r2SCAN run on (0001) LiN6Re3 surface [P63/mcm] finished: surface energy σ = 0.38 J m-2
r2SCAN run on (11-20) Bi13O24Y3 surface [R3] (remark: perhaps lowered by a distortion) finished: surface energy σ = 0.50 J m-2
r²SCAN+rVV10 run on (001) BeCd2S4Zn surface [I-4] finished: surface energy σ = 0.90 J m-2
r2SCAN run on (12-2) As24BeMg11Si11Sn surface [P1] finished: surface energy σ = 0.73 J m-2
r2SCAN run on (0001) Hf4InN3Sn2 surface [R-3m] finished: surface energy σ = 0.49 J m-2
r2SCAN run on (102) CaF8H4K2 surface [P4/nnc] finished: surface energy σ = 0.26 J m-2
r2SCAN run on Be8Ge8P15N [P1], (010) surface (remark: may be polar) finished: surface energy σ = 1.18 J m-2
r2SCAN run on VAsO4 [Cmcm], (110) surface finished: surface energy σ = 0.25 J m-2
r2SCAN run on (10-1) NaS3Y2 surface [C2/m] finished: surface energy σ = 0.57 J m-2
r2SCAN run on Sr32Ge8N31Cl [P1], (1-11) surface (remark: perhaps lowered by a distortion) finished: surface energy σ = 0.62 J m-2
r²SCAN+rVV10 run on (010) Ag2HgSSe3Sn surface [Cm] finished: surface energy σ = 0.45 J m-2
r2SCAN run on Nb2MoGe2 [P4/mbm], (211) surface finished: surface energy σ = 1.58 J m-2